Simulation summary

- Pb3ZrTi2O9 (space group Cm): r²SCAN field gradient Vzz (Zr) 5.22 ×10²¹ V/m², field gradient's asymmetry (Zr) 0.18, quadrupole coupling size (Zr) 22.2 MHz, highest NQR line (Zr) 6.62 MHz